Simulation summary

Calculations on a Ga atom (bonded to 4 O; to 5 O without the defect; 2.22 Å from the defect) at an O vacancy holding one H (charge +1; as H on metal; the missing O was bonded to 3 Ga; nearest metals Ga at 1.9 Å, Ga at 2.2 Å, Ga at 2.5 Å, Ga at 3.4 Å and Ga at 3.4 Å) in amorphous In-Ga oxide (In:Ga = 1:5) with r2SCAN (remark: not checked against measurements; a learned potential made the glass; includes a lasting rearrangement of the glass; without the cell's charged background, about 0.2 eV higher per unit of positive charge; with the core hole its sign may differ) yield an initial-state Ga 1s binding-energy shift (relative to its element's mean in the defect-free film) of 0.31 eV and an initial-state Ga 1s binding-energy shift (relative to the same atom without the defect) of 0.46 eV.
Calculations on a Ga atom (with a share of the trapped electrons; neighbours O at 1.89, 1.91 and 1.92 Å; nearest metal Ga at 2.55 Å; 1.58 Å from the defect) at an O vacancy holding one H (charge -1; as H on metal; the missing O was bonded to 3 Ga; nearest metals Ga at 1.6 Å, Ga at 1.7 Å, Ga at 2.2 Å, Zn at 3.3 Å and Ga at 3.5 Å) in Ga-Zn-O in the amorphous phase (Ga:Zn at. ratio 2:1) with r2SCAN (remark: not checked against measurements; a learned potential made the glass; metals trap two of the electrons; without the cell's charged background, about 0.2 eV higher per unit of positive charge; with the core hole its sign may differ) yield an initial-state Ga 1s binding-energy shift (relative to its element's mean in the defect-free film) of 0.02 eV and an initial-state Ga 1s binding-energy shift (relative to the same atom without the defect) of -0.25 eV.
Calculations on a Ga atom (bonded to 4 O; 3.31 Å from the defect) at an O vacancy (charge +2; the missing O was bonded to 2 In and 1 Ga; nearest metals In at 2.0 Å, Ga at 2.1 Å, Ga at 2.5 Å, In at 2.7 Å and Ga at 3.3 Å) in amorphous InGaZnO4 (cooled at 3 K/ps) with r2SCAN (remark: not checked against measurements; a learned potential made the glass; without the cell's charged background, about 0.2 eV higher per unit of positive charge; with the core hole its sign may differ) yield an initial-state Ga 1s binding-energy shift (relative to its element's mean in the defect-free film) of 0.01 eV and an initial-state Ga 1s binding-energy shift (relative to the same atom without the defect) of -0.21 eV.
With r2SCAN, we obtain for a Ga atom (bonded to 4 O; 2.31 Å from the defect) at an O vacancy with one H 2.1 Å away (charge -1; as H on metal; the missing O was bonded to 3 Ga; the metals nearest to the vacant site are Ga at 1.4 Å, Ga at 1.6 Å, Ga at 2.2 Å, Ga at 3.2 Å and Ga at 3.6 Å) in amorphous Ga2O3 (remark: not checked against measurements; a learned potential made the glass; metals trap two of the electrons; without the cell's charged background, about 0.2 eV higher per unit of positive charge; with the core hole its sign may differ) an initial-state Ga 1s binding-energy shift (relative to its element's mean in the defect-free film) of 0.10 eV and an initial-state Ga 1s binding-energy shift (relative to the same atom without the defect) of -0.02 eV.
Calculations on a Ga atom (bonded to 4 O; to 6 O without the defect; 2.54 Å from the defect) at an O vacancy (charge 0; the missing O was bonded to 3 In and 1 Ga; nearest metals In at 1.5 Å, In at 2.4 Å, Ga at 2.5 Å, In at 2.6 Å and In at 2.8 Å) in amorphous In-Ga oxide (In:Ga = 3:1) with r2SCAN (remark: not checked against measurements; a learned potential made the glass; it may ionize in a larger cell; includes a lasting rearrangement of the glass; with the core hole its sign may differ) yield an initial-state Ga 1s binding-energy shift (relative to its element's mean in the defect-free film) of 0.22 eV and an initial-state Ga 1s binding-energy shift (relative to the same atom without the defect) of 0.19 eV.
With r2SCAN, we obtain for a Ga atom (bonded to 4 O; to 5 O without the defect; 3.36 Å from the defect) at an O vacancy (charge 0; the missing O was bonded to 3 In and 1 Zn; nearest metals In at 2.2 Å, In at 2.3 Å, Zn at 2.4 Å, Zn at 3.2 Å and Zn at 3.2 Å) in a-InGaZnO (In:Ga:Zn = 2:1:3) (remark: not checked against measurements; a learned potential made the glass; it may ionize in a larger cell; includes a lasting rearrangement of the glass; with the core hole its sign may differ) an initial-state Ga 1s binding-energy shift (relative to its element's mean in the defect-free film) of 0.37 eV and an initial-state Ga 1s binding-energy shift (relative to the same atom without the defect) of 0.48 eV.
Calculations on a Ga atom (bonded to 4 O; 3.53 Å from the defect) at an O vacancy holding one H (charge -1; as H on metal; the missing O was bonded to 1 In and 2 Ga; nearest metals Ga at 1.8 Å, Ga at 2.0 Å, In at 2.5 Å, Zn at 3.3 Å and Ga at 3.4 Å) in a-InGaZnO (In:Ga:Zn = 1:4:1) with r2SCAN (remark: not checked against measurements; a learned potential made the glass; it may ionize in a larger cell; metals trap two of the electrons, and in HSE06 such forms are almost never as stable as charge +1; without the cell's charged background, about 0.2 eV higher per unit of positive charge; with the core hole its sign may differ) yield an initial-state Ga 1s binding-energy shift (relative to its element's mean in the defect-free film) of -0.13 eV and an initial-state Ga 1s binding-energy shift (relative to the same atom without the defect) of -0.08 eV.
Calculations on a Ga atom (bonded to 4 O; 3.51 Å from the defect) at an O vacancy holding one H (charge -1; as H on metal; the missing O was bonded to 2 In and 2 Ga; nearest metals Ga at 1.8 Å, In at 2.4 Å, Ga at 2.5 Å, In at 3.1 Å and In at 3.3 Å) in amorphous In-Ga-Zn oxide (In:Ga:Zn = 2:3:1) with r2SCAN (remark: not checked against measurements; a learned potential made the glass; it may ionize in a larger cell; metals trap two of the electrons, and in HSE06 such forms are almost never as stable as charge +1; without the cell's charged background, about 0.2 eV higher per unit of positive charge; with the core hole its sign may differ) yield an initial-state Ga 1s binding-energy shift (relative to its element's mean in the defect-free film) of 0.37 eV and an initial-state Ga 1s binding-energy shift (relative to the same atom without the defect) of 0.06 eV.